Simulation summary

Calculations on the reaction O-H* + Ru(tmm)(CO)3 → O-Ru(CO)3(tmm·H)* (Ru(tmm)(CO)3 = tricarbonyl(trimethylenemethane)ruthenium) at a full inhibitor layer of (3-aminopropyl)triethoxysilane (bound by APTES + H* → SiC7H18NO2* + C2H6O; 1.4 per nm²) on amorphous SiO₂ with 4.1 OH/nm² (1.45 nm² periodic slab, gas held at 10 Pa) with transition-state theory on rev-vdW-DF2//r²SCAN+rVV10 (remark: not checked against measurements; an unconfirmed saddle; one patch of a glass that a learned potential made; the slab has a lower form; with estimated vibrations) yield a lg(k/s⁻¹) for the reaction starting from the adsorbed state, 250 °C of -6.6.
Calculations on the gas-phase dissociative ionization e⁻ + MnH(CO) → Mn(CO)⁺ + H + 2 e⁻ with CCSD(T)//ωB97X-D3(BJ) (remark: not checked against measurements; spin-contaminated) yield a thermochemical threshold at 0 K of 8.97 eV.
With DFT (r2SCAN), we obtain for interstitial Ag in ZrN (space group Fm-3m) (remark: not checked against measurements; it pushes an atom of N off its site) an E_sol(Ag) vs. bulk Ag of 10.32 eV.
Calculations on a tantalum-on-hafnium substitution in monoclinic HfO₂ (direction-averaged, q = +1, n_def = 1e20 cm⁻³, carrier-phonon scattering not included) with HSE06 (partly with r²SCAN force constants) + T-matrix and Boltzmann transport (remark: the same calculation in r2SCAN missed its lab check on dopants that give free carriers; the defect's scattering is probably a little low; the change in the bonds probably reaches beyond the atoms calculated; the host's anharmonic force constants fit less well than usual) yield a relative decrease in lattice thermal conductivity κ_L at 300 K of 2.0 % and an increase in thermal resistivity at 300 K of 1.6 m K/kW.
With rev-vdW-DF2, we obtain for the NH₃ adsorbate layer on the mixed Si–Ti termination of C54 TiSi₂(131) (axis convention a < b < c) (simulation cell of 1.11 nm² in the surface plane) (remark: at best metastable in rev-vdW-DF2; a forced packing, past saturation) a work function of the adsorbate-covered surface at 7.2 per nm² of 2.19 eV and a q_Bader per adsorbate (average, 7.2 nm⁻²) of -0.12 e.
With ωB97M-V/SMD//B3LYP-D4 with no outer waters, we obtain for aqueous C2H6NO⁻ (singlet; ligand, in any protonation state: ethanolamine) an ε_HOMO of -8.009 eV, a LUMO energy (may be a diffuse state) of 1.480 eV, a solvation free energy (continuum model) of -327.2 kJ/mol and a dipole moment in the center-of-mass frame of 6.58 D.
With RPBE//r²SCAN+rVV10, we obtain for the reaction In(CH3)3(g) + H* → In(CH3)2* + CH4(g) (exchange with a surface group; the molecule's C atom bonds to the surface group's H atom, and the rest of the molecule stays on the surface) at a surface P atom on H-covered InP(001)-2×2 (one H on each dimer, 1.39 nm² cell) (remark: not checked against measurements; includes a rearrangement after desorption) a desorption energy of the gas-phase product of -0.52 eV.
Calculations on an O atom (bonded to 1 In and 3 Zn; to 1 In and 2 Zn without the defect; 3.38 Å from the defect) at an O vacancy (charge 0; the missing O was bonded to 1 In and 3 Zn; nearest metals Zn at 1.8 Å, Zn at 1.8 Å, Zn at 1.8 Å, In at 2.2 Å and Zn at 3.1 Å) in amorphous InZnO_x (In/Zn = 1/3) with HSE06 on r²SCAN geometries (remark: such values missed their lab check; a learned potential made the glass; includes a lasting rearrangement of the glass) yield a ¹⁷O quadrupolar coupling constant C_Q of 1.77 MHz.